With r²SCAN, we obtain for a Feᵢ center in t-hafnium dioxide (remark: a lower state may be missing) an unpaired-electron count n_unp at a net charge of +6 of 2, an unpaired-electron count n_unp at a net charge of +4 of 2, an unpaired-electron count n_unp at a net charge of +3 of 1, an unpaired-electron count n_unp at a net charge of +2 of 0.0, an unpaired-electron count n_unp at a net charge of +1 of 3 and an unpaired-electron count n_unp at a net charge of 0 of 2.

With r²SCAN, we obtain for a Mo(In) center in ordered In₀.₁₂₅Al₀.₈₇₅N (space group Cm) (alloy with an ordered atomic arrangement) (remark: the spin is unsure) an unpaired-electron count n_unp at a net charge of +3 of 0.0, an unpaired-electron count n_unp at a net charge of +2 of 1, an unpaired-electron count n_unp at a net charge of +1 of 2, an unpaired-electron count n_unp at a net charge of 0 of 3, an unpaired-electron count n_unp at a net charge of -1 of 4 and a local magnetic moment on the Mo atom in charge state +2, within its PAW sphere of 0.80 μ_B.

Calculations on a W(Zr) center in tetragonal zirconium oxide with r²SCAN (remark: the spin is unsure) yield an unpaired-electron count n_unp at a net charge of +2 of 0.0, an unpaired-electron count n_unp at a net charge of +1 of 1, an unpaired-electron count n_unp at a net charge of 0 of 2, an unpaired-electron count n_unp at a net charge of -4 of 0.0, a local magnetic moment on the W atom in charge state +1, within its PAW sphere of 0.84 μ_B and a local magnetic moment on the W atom in charge state 0, within its PAW sphere of 1.70 μ_B.

Calculations on a Taᵢ center in 4H-silicon carbide with r²SCAN (remark: the spin is unsure; a lower state may be missing) yield an unpaired-electron count n_unp at a net charge of +5 of 0.0, an unpaired-electron count n_unp at a net charge of +4 of 1, an unpaired-electron count n_unp at a net charge of +2 of 1, an unpaired-electron count n_unp at a net charge of 0 of 1, an unpaired-electron count n_unp at a net charge of -1 of 0.0 and a local magnetic moment on the Ta atom in charge state +4, within its PAW sphere of 0.38 μ_B.